DFT results

[r2SCAN+rVV10] hydroxylated m-HfO2(-111) (2.3 terminal OH and 2.3 μ-OH per nm²), band of the wag of CH2 bonded to C and Ga (mixed with the rock of CH3 bonded to C; 2 modes per cell) at the reacting site after the step O-H* + GaEt3 → O-GaEt2* + C2H6, simulation cell of 1.3 nm² (remark: not checked against measurements; the product may have lower forms): infrared intensity (per cell, field normal to the surface) = 0.4 km/mol
[rev-vdW-DF2] (101)-oriented alpha-cristobalite SiO2 with 4.9 Q3 Si-OH surface sites per nm², band of the bend of OH bonded to Si (the 3rd highest in wavenumber of 3 such; one mode per cell) at the reacting site before the step Ge-O-H* + Hf(NMe2)4 → Ge-O-Hf(NMe2)3* + HNMe2 (earlier: GeCl4 binds at O-H and loses Cl as HCl, then H2O replaces the grafted group's Cl with OH, releasing HCl (three times)), simulation cell of 1.6 nm² (remark: not checked against measurements): infrared intensity (per cell, field normal to the surface) = 29 km/mol
[DFT-PBEsol] amorphous InGaZnO4 with a surface OH density of 6.9 nm⁻², band of the bend of OH bonded to Ga and In (the 2nd highest in wavenumber of 4 such; one mode per cell) at the reacting site before the step O-H* + O-AlCl2* → (O)2AlCl* + HCl (earlier: AlCl3 monomer binds at O-H and loses Cl as HCl), simulation cell of 1.2 nm² (remark: not checked against measurements; one small patch, and a learned potential made the glass; other bonds also changed, which the equation doesn't show): infrared intensity (per cell, field normal to the surface) = 4.5 km/mol
[r2SCAN+rVV10] adsorbate-free Si(001)-(2x1), band of the umbrella of CH3 bonded to Si (one mode per cell) at the reacting site after the step SiH3CH3(g) → SiH2CH3* + H* (at neighbouring atoms of two dimers in one row (bare Ge and bare Ge)), simulation cell of 2.4 nm² (remark: not checked against measurements; the product may have lower forms): infrared intensity (per cell, field normal to the surface) = 2.1 km/mol
[DFT-PBEsol] Ru(0001), with a quarter layer of O in hcp hollows (2×2), band of the scissor of CH2 bonded to C and Ru (one mode per cell) at the reacting site after the step Pt(MeCp)Me3 → C9H15Pt* + H* (Pt(MeCp)Me3 dissociates at a C-H bond of the ring's methyl), 1.0 nm² cell (remark: not checked against measurements; the product may have lower forms): infrared intensity (per cell, field normal to the surface) = 3.9 km/mol
[DFT-PBEsol] β-Si3N4(0001) covered with NH2 (6.0 nm⁻²) and NH (6.0 nm⁻²), band of the antisymmetric deformation of CH3 bonded to C (mixed with the scissor of CH2 bonded to C and N; 2 modes per cell) at the reacting site after the step N-Hf(NH2)(NEtMe)2* + NH3 → N-Hf(NH2)2(NEtMe)* + HNEtMe (earlier: Hf(NEtMe)4 binds at N-H and loses NEtMe as HNEtMe, then NH3 replaces the grafted group's NEtMe with NH2, releasing HNEtMe), simulation cell of 1.5 nm² (remark: not checked against measurements; the product may have lower forms): infrared intensity (per cell, field normal to the surface) = 4.7 km/mol
[DFT-PBEsol] AlN(10-10), with one NH2 on each top Al and one H on each top N, band of the N-H stretch of hydrogen-bonded NH bonded to three Al (one mode per cell) at the reacting site before the step N-H* + N-Hf(NH2)3* → (N)2Hf(NH2)2* + NH3 (earlier: HfCl4 binds at N-H and loses Cl as HCl, then NH3 replaces the grafted group's Cl with NH2, releasing HCl (three times)), 0.9 nm² cell (remark: not checked against measurements; another conformer than in r2SCAN+rVV10): infrared intensity (per cell, field normal to the surface) = 36 km/mol
[r2SCAN+rVV10] uncovered (110) face of molybdenum, band of the torsion of CH3 bonded to three Mo (one mode per cell) at the reacting site after the step InMe3 → InMe2* + Me*, simulation cell of 1.1 nm² (remark: not checked against measurements; the product may have lower forms): infrared intensity (per cell, field normal to the surface) = 0.2 km/mol
[rev-vdW-DF2] uncovered (111) face of iridium, band of the antisymmetric deformation of CH3 bonded to Al and Ir (the lower in wavenumber of 2 such; one mode per cell) at the reacting site before the step Cl* + AlMe2* → AlMe2Cl (earlier: AlMe2Cl monomer dissociates at its bond to Cl), simulation cell of 1.0 nm² (remark: not checked against measurements): infrared intensity (per cell, field normal to the surface) = 0.0 km/mol
[DFT-PBEsol] (10-10) surface of GaN with one NH2 group bonded to each outermost gallium and one hydrogen atom to each outermost nitrogen, band of the rock of NH2 bonded to Ga (the lower in wavenumber of 2 such; one mode per cell) at the reacting site after the step N-H* + HfCl4 → N-HfCl3* + HCl, simulation cell of 1.0 nm² (remark: not checked against measurements; the product may have lower forms): infrared intensity (per cell, field normal to the surface) = 0.1 km/mol
[DFT-PBEsol] hydroxylated α-Al2O3(0001) (15.3 bridging OH/nm²), band of the antisymmetric Si-C stretch of CH3 bonded to Si (one mode per cell) at the reacting site after the step O-H* + O-SiMe2(NMe2)* → (O)2SiMe2* + HNMe2 (earlier: SiMe2(NMe2)2 binds at O-H and loses NMe2 as HNMe2), simulation cell of 1.4 nm² (remark: not checked against measurements; the product may have lower forms; rough, from few k-points): infrared intensity (per cell, summed over both in-plane directions) = 110 km/mol